First-principles data

PdSrTe [P63/mmc, #194], neutral palladium on the tellurium site, supercell size: 24 atoms, reference: pure elements | PET-OMat-S (machine-learned potential) | ΔE_f 2.47 eV